First-principles data

| Compound | Symmetry | Case | Method | Result |
|---|---|---|---|---|
| La5Fe3Al2 | I213 | - | PBE | a-axis length 9.765 Å |
| CaEuAl8 | Cmmm | on the lattice of SrEuAl8 | PBE | ⟨dNN⟩ 2.769 Å; mean Ca-site bond distance (CN = 16) 3.468 Å |
| CdZn2SSe2 | P3m1 | - | GW (G₀W₀@PBE) | calculated band-gap energy 1.95 eV |
| NbP | Pnma | +3.6% biaxial strain in the (100) plane, other dimensions held | PBEsol | ⟨dNN⟩ 2.513 Å; shortest Nb nearest-neighbour distance 2.513 Å; distance from Nb to its farthest first-shell neighbor 2.782 Å |
| PdPt3Ge2Si2 | Pm | - | PBE | shortest Si nearest-neighbour distance 2.432 Å; distance from Si to its farthest first-shell neighbor 2.976 Å |
| W3MoSe8 | Imm2 | -1% biaxial strain in the (001) plane | CHGNet 0.3.0+D3(BJ) (machine-learned potential) | E_strained − E_unstrained 1.292 meV atom⁻¹; average in-plane normal stress (+ tensile, − compressive) -1.148 GPa |
| Li2Be2CTe | P4mm | at 5 GPa | PBEsol+D3 | electronic DOS in a window of about ±0.2 eV centered on the Fermi energy 0.155 states/eV per atom |
| LiNiP2O7 | C2 | +1.6% biaxial strain in the (100) plane, other dimensions held | HSEsol | maximum atom-resolved spin moment 0.993 μ_B |